| Compound | Case | Method | Remark | ν_O-H (harmonic) [cm^-1] | r(O–H) [angstrom] | net charge on H by Bader partitioning [e] |
|---|---|---|---|---|---|---|
| interstitial H in amorphous In2O3 (in cells of 150 atoms) | charge +1, as a hydroxyl whose O is bonded to In at 2.20 Å, In at 2.24 Å, In at 2.33 Å, with the next O 2.14 Å from H | DFT-r2SCAN | a learned potential made the glass; this method's wavenumbers just missed their lab check | 3506 | 0.979 | 0.60 |